Computed values

## Sc2Ni2Si in Immm, -2.25% biaxial strain in the (001) plane, other dimensions held
DFT-HSE06 results
calculated E_gap: 0.00 eV

## Y2S3 in C2/c, no. 15
DFT-r2SCAN results
remark: without LO-TO splitting
maximum zone-center phonon frequency (no LO-TO splitting): 322 cm-1

## MgCa2N2 in C2/m, no. 12, on the lattice of Ca2MnN2
DFT-r2SCAN results
min. optical phonon freq. at Γ (imag. as negative): 153.3 cm-1

## h-MgO in P63/mmc, no. 194, at 4 GPa
DFT-PBEsol results
calculated E_gap: 3.43 eV
experimental value: MgO (magnesia, Fm-3m) at ambient pressure: band gap 7.8 eV

## SrRuO4F in C2/m, on the lattice of CaRuO4F
DFT-PBEsol results
electronic density of states near the Fermi level (within about 0.4 eV): 0.491 states/eV per atom
DOS spin polarization near E_F: 48.55 %
highest spin moment of any atom: 0.405 Bohr magnetons

## TiPbS2Se2 in P3m1, no. 156
r2SCAN+rVV10 results
min. optical phonon freq. at Γ (imag. as negative): 13.47 cm-1

## Ti2GeO6 in P-31m, no. 162
DFT (LDA) results
calculated minimum direct energy gap: 1.935 eV

## TiZr2S5Se in Cm, no. 8
DFT-PBEsol results
remark: doubtful: it includes the strain energy of another functional's geometry
E_f: -1.45 eV atom⁻¹